DFT results

Task: estimate the r2SCAN+rVV10 result for ordered CdPbSe0.5Te1.5 (Amm2, orthorhombic).
Answer: strong-absorption onset (α = 10 μm⁻¹) 1.940 eV, R at 589 nm 34.35 %, index of refraction n for 589 nm light 3.634, extinction coefficient at 589 nm 0.817, index of refraction n for 193 nm light 1.163 and extinction coefficient at 193 nm 1.664

Task: estimate the r2SCAN+D3(BJ) result for rhombohedral sulfur (R-3, rhombohedral) ((11-20) biaxial strain, ε∥ = -2.25%, ε⊥ = 0).
Answer: strong-absorption onset (α = 10 μm⁻¹) 3.102 eV, R at 589 nm 22.77 %, index of refraction n for 589 nm light 2.825, extinction coefficient at 589 nm 0.002, index of refraction n for 193 nm light 1.493 and extinction coefficient at 193 nm 1.369
Experimentally, unstrained S (orthorhombic, Fddd) has a refractive index of 2.04 (at 589 nm).

Task: estimate the HSE result for CaSn2S3 (P-3m1).
Answer: strong-absorption onset (α = 10 μm⁻¹) 2.374 eV, R at 589 nm 33.45 %, index of refraction n for 589 nm light 3.733, extinction coefficient at 589 nm 0.193, index of refraction n for 193 nm light 1.186 and extinction coefficient at 193 nm 2.151

Q: What does GGA-PBEsol give for Pb3HgSSe3 (Pm) (on the lattice of Cd3HgSSe3)?
A: The strong-absorption onset (α = 10 μm⁻¹) is 1.268 eV, the R at 589 nm is 44.38 %, the index of refraction n for 589 nm light is 4.383, the extinction coefficient at 589 nm is 1.595, the index of refraction n for 193 nm light is 1.035 and the extinction coefficient at 193 nm is 1.873.

Task: estimate the HSE result for aluminum tetraoxycarbide (Cmc21, orthorhombic) (sheared by +6.75% between the [010] and [100] axes).
Answer: strong-absorption onset (α = 10 μm⁻¹) 6.296 eV, R at 589 nm 7.275 %, index of refraction n for 589 nm light 1.739, extinction coefficient at 589 nm 0.000, index of refraction n for 193 nm light 2.114 and extinction coefficient at 193 nm 0.172
In experiments on unstrained Al4CO4 (orthorhombic), the refractive index is 1.985 (at 589 nm, least principal value).

Q: What does HSE give for MgIn2Se4 (I422) (at 4 GPa)?
A: The strong-absorption onset (α = 10 μm⁻¹) is 2.678 eV, the R at 589 nm is 27.84 %, the index of refraction n for 589 nm light is 3.224, the extinction coefficient at 589 nm is 0.172, the index of refraction n for 193 nm light is 2.117 and the extinction coefficient at 193 nm is 2.116.

Task: estimate the r²SCAN result for InAl2GaAs2Bi2 (Cm) (on the lattice of InAl2GaAs2Sb2).
Answer: strong-absorption onset (α = 10 μm⁻¹) 1.873 eV, R at 589 nm 40.03 %, index of refraction n for 589 nm light 4.285, extinction coefficient at 589 nm 0.808, index of refraction n for 193 nm light 1.097 and extinction coefficient at 193 nm 2.440

Q: What does r2SCAN+D3(BJ) give for antimony trisulfide (P21/m, monoclinic)?
A: The strong-absorption onset (α = 10 μm⁻¹) is 1.600 eV, the R at 589 nm is 47.02 %, the index of refraction n for 589 nm light is 4.556, the extinction coefficient at 589 nm is 1.878, the index of refraction n for 193 nm light is 1.287 and the extinction coefficient at 193 nm is 1.962.
As measured, Sb2S3 (Pnma) has a refractive index of 3.308 (at 1550 nm, crystalline state, ellipsometry).

Task: estimate the r²SCAN result for In3Al2NSb4 (C2).
Answer: strong-absorption onset (α = 10 μm⁻¹) 1.360 eV, R at 589 nm 38.36 %, index of refraction n for 589 nm light 3.865, extinction coefficient at 589 nm 1.189, index of refraction n for 193 nm light 1.019 and extinction coefficient at 193 nm 2.300

Q: What does GGA-PBEsol give for ordered Sn0.5Si2.5N4 (Pm, monoclinic)?
A: The strong-absorption onset (α = 10 μm⁻¹) is 4.261 eV, the R at 589 nm is 14.95 %, the index of refraction n for 589 nm light is 2.261, the extinction coefficient at 589 nm is 0.000, the index of refraction n for 193 nm light is 2.761 and the extinction coefficient at 193 nm is 0.758.

Q: What does B3LYP give for Ba2LaAcO4Br2 (Amm2) (on the lattice of Ba2LaAcO4I2)?
A: The strong-absorption onset (α = 10 μm⁻¹) is 5.954 eV, the R at 589 nm is 9.090 %, the index of refraction n for 589 nm light is 1.863, the extinction coefficient at 589 nm is 0.000, the index of refraction n for 193 nm light is 2.530 and the extinction coefficient at 193 nm is 0.303.

Task: estimate the HSE12 result for ordered Ba0.5Ca0.5Al2O4 (Pm, monoclinic) (biaxially strained by -2.25% in the (100) plane).
Answer: strong-absorption onset (α = 10 μm⁻¹) 7.635 eV, R at 589 nm 7.140 %, index of refraction n for 589 nm light 1.729, extinction coefficient at 589 nm 0.000, index of refraction n for 193 nm light 1.924 and extinction coefficient at 193 nm 0.000

Task: estimate the r²SCAN result for Ga2Ba2O5 (Ima2, orthorhombic) (keeping the Ba2In2O5 lattice).
Answer: strong-absorption onset (α = 10 μm⁻¹) 3.884 eV, R at 589 nm 13.39 %, index of refraction n for 589 nm light 2.104, extinction coefficient at 589 nm 0.285, index of refraction n for 193 nm light 2.001 and extinction coefficient at 193 nm 0.770

Q: What does GGA-PBEsol give for MgTe (P42/mnm) (-0.5% uniaxial strain along [100])?
A: The strong-absorption onset (α = 10 μm⁻¹) is 3.300 eV, the R at 589 nm is 21.03 %, the index of refraction n for 589 nm light is 2.694, the extinction coefficient at 589 nm is 0.000, the index of refraction n for 193 nm light is 1.412 and the extinction coefficient at 193 nm is 2.333.

Task: estimate the rev-vdW-DF2 result for AlSCl (R3m, rhombohedral).
Answer: strong-absorption onset (α = 10 μm⁻¹) 4.764 eV, R at 589 nm 13.56 %, index of refraction n for 589 nm light 2.166, extinction coefficient at 589 nm 0.000, index of refraction n for 193 nm light 2.237 and extinction coefficient at 193 nm 1.620

Q: What does r²SCAN give for AgCa2LiCl6 (R3, rhombohedral) (under 2 GPa pressure)?
A: The strong-absorption onset (α = 10 μm⁻¹) is 5.645 eV, the R at 589 nm is 8.504 %, the index of refraction n for 589 nm light is 1.823, the extinction coefficient at 589 nm is 0.000, the index of refraction n for 193 nm light is 2.169 and the extinction coefficient at 193 nm is 0.279.

Task: estimate the r²SCAN result for akimotoite (magnesium metasilicate) (biaxially strained by -1.5% in the (11-20) plane).
Answer: strong-absorption onset (α = 10 μm⁻¹) 8.183 eV, R at 589 nm 6.844 %, index of refraction n for 589 nm light 1.709, extinction coefficient at 589 nm 0.000, index of refraction n for 193 nm light 1.864 and extinction coefficient at 193 nm 0.000
As measured, unstrained MgSiO3 (enstatite) has a refractive index of 1.66 (at 589 nm, single listed value).

Q: What does HSE give for AgPS3 (Immm, orthorhombic)?
A: The strong-absorption onset (α = 10 μm⁻¹) is 4.042 eV, the R at 589 nm is 13.55 %, the index of refraction n for 589 nm light is 2.165, the extinction coefficient at 589 nm is 0.000, the index of refraction n for 193 nm light is 2.325 and the extinction coefficient at 193 nm is 0.867.

Task: estimate the HSE result for B2PN (Amm2, orthorhombic).
Answer: strong-absorption onset (α = 10 μm⁻¹) 2.422 eV, R at 589 nm 26.31 %, index of refraction n for 589 nm light 3.092, extinction coefficient at 589 nm 0.197, index of refraction n for 193 nm light 1.876 and extinction coefficient at 193 nm 0.698

Q: What does LAK give for SrN6 (P21/m)?
A: The strong-absorption onset (α = 10 μm⁻¹) is 4.846 eV, the R at 589 nm is 11.48 %, the index of refraction n for 589 nm light is 2.025, the extinction coefficient at 589 nm is 0.000, the index of refraction n for 193 nm light is 1.383 and the extinction coefficient at 193 nm is 2.672.

Q: What does r²SCAN give for Ag3K3SbAs (R3m, rhombohedral) (under 6 GPa pressure)?
A: The strong-absorption onset (α = 10 μm⁻¹) is 1.798 eV, the R at 589 nm is 42.06 %, the index of refraction n for 589 nm light is 4.365, the extinction coefficient at 589 nm is 1.162, the index of refraction n for 193 nm light is 1.165 and the extinction coefficient at 193 nm is 1.316.

Task: estimate the HLE17 result for BaSrAgSb (F-43m) (on the lattice of BaSrAgBi).
Answer: strong-absorption onset (α = 10 μm⁻¹) 0.892 eV, R at 589 nm 29.91 %, index of refraction n for 589 nm light 2.969, extinction coefficient at 589 nm 1.091, index of refraction n for 193 nm light 1.019 and extinction coefficient at 193 nm 1.340

Task: estimate the HSE06+D3(BJ) result for Zr2PtS3Se3 (R3, rhombohedral).
Answer: strong-absorption onset (α = 10 μm⁻¹) 1.926 eV, R at 589 nm 43.32 %, index of refraction n for 589 nm light 4.450, extinction coefficient at 589 nm 1.303, index of refraction n for 193 nm light 1.925 and extinction coefficient at 193 nm 1.806

Task: estimate the PBE0-1/3 result for Li4CdN2 (C2/m) (+2.4% biaxial strain in the (0001) plane).
Answer: strong-absorption onset (α = 10 μm⁻¹) 4.069 eV, R at 589 nm 15.59 %, index of refraction n for 589 nm light 2.305, index of refraction n for 193 nm light 1.920 and extinction coefficient at 193 nm 1.238